First-principles data

G0W0@ωB97X-D3(BJ)//ωB97X-D3(BJ) gives gaseous Rh(EtCp)(CO) (name: carbonyl(ethylcyclopentadienyl)rhodium) (remark: not checked against measurements; a ground state's spin is unsure) a binding energy of occupied level 13 (counted from the highest, with levels of like energy grouped) of 15.2 eV, a binding energy of occupied level 14 (counted from the highest, with levels of like energy grouped) of 15.6 eV, a binding energy of occupied level 15 (counted from the highest, with levels of like energy grouped) of 17.0 eV, a binding energy of occupied level 16 (counted from the highest, with levels of like energy grouped) of 17.8 eV, a binding energy of occupied level 17 (counted from the highest, with levels of like energy grouped) of 18.1 eV and a binding energy of occupied level 18 (counted from the highest, with levels of like energy grouped) of 18.2 eV. G0W0@ωB97X-D3(BJ)//ωB97X-D3(BJ) predicts that gaseous RuCp(allyl)(CO) (name: (allyl)(carbonyl)(cyclopentadienyl)ruthenium) (remark: not checked against measurements) has a binding energy of occupied level 13 (counted from the highest, with levels of like energy grouped) of 14.9 eV, a binding energy of occupied level 14 (counted from the highest, with levels of like energy grouped) of 16.0 eV, a binding energy of occupied level 15 (counted from the highest, with levels of like energy grouped) of 17.9 eV, a binding energy of occupied level 16 (counted from the highest, with levels of like energy grouped) of 18.3 eV, a binding energy of occupied level 17 (counted from the highest, with levels of like energy grouped) of 18.4 eV and a binding energy of occupied level 18 (counted from the highest, with levels of like energy grouped) of 21.4 eV. G0W0@ωB97X-D3(BJ)//ωB97X-D3(BJ) gives gaseous Ti(NMe2)3(OSiH3) (name: tris(dimethylamido)(siloxo)titanium) (remark: not checked against measurements) a binding energy of occupied level 13 (counted from the highest, with levels of like energy grouped) of 17.4 eV, a binding energy of occupied level 14 (counted from the highest, with levels of like energy grouped) of 19.7 eV, a binding energy of occupied level 15 (counted from the highest, with levels of like energy grouped) of 22.7 eV, a binding energy of occupied level 16 (counted from the highest, with levels of like energy grouped) of 27.0 eV and a binding energy of occupied level 17 (counted from the highest, with levels of like energy grouped) of 28.7 eV.